Computed values

CsRbThSrS4 (P2/m) was studied in r2SCAN+SOC (remark: doubtful), where its hole mass (harmonic mean over directions) equals 0.914 m_e.

Within r2SCAN, cubic Br6 Cs2 Mg1 Sr1 (Fm$\bar{3}$m, no. 225) (remark: doubtful) is found to have a hole mass (harmonic mean over directions) of 1.399 m_e.

Within vdW-DF3-opt1, rhombohedral Cl6 Cs1 In1 K2 (R$\bar{3}$, no. 148) (remark: doubtful) is found to have a hole mass (harmonic mean over directions) of 3.759 m_e.

Within PBEsol, LiCaCO3F (P-6m2) (remark: doubtful) is found to have a hole mass (harmonic mean over directions) of 1.322 m_e.

Within r2SCAN, orthorhombic Cu1 Se3 Sn1 Y1 (Ama2, no. 40) is found to have a hole mass (harmonic mean over directions) of 1.108 m_e, a shear modulus (Hill average) of 19.38 GPa, a Young's modulus (Hill average) of 49.65 GPa, a highest zone-centre vibration of the computed cell of 205.4 cm⁻¹, a Poisson's ratio (Hill average) of 0.281 and a longitudinal speed of sound in a polycrystal of 3.340 km/s.

Within r2SCAN, rhombohedral germylpotassium (R3m, no. 160) is found to have a hole mass (harmonic mean over directions) of 0.517 m_e.

Fr2MgTe2 (Ibam) was studied in PBEsol, where its hole mass (harmonic mean over directions) equals 1.094 m_e, its shear modulus (Hill average) equals 5.35 GPa, its Young's modulus (Hill average) equals 14.40 GPa, its Poisson's ratio (Hill average) equals 0.346 and its longitudinal speed of sound in a polycrystal equals 2.064 km/s.

hexagonal Ca1 O1 Se1 Zn1 (P6$_3$mc, no. 186) was studied in PBEsol, where its hole mass (harmonic mean over directions) equals 0.359 m_e, its shear modulus (Hill average) equals 31.55 GPa, its Young's modulus (Hill average) equals 81.92 GPa, its elastic constant C11 equals 123.0 GPa and its elastic constant C12 equals 54.11 GPa.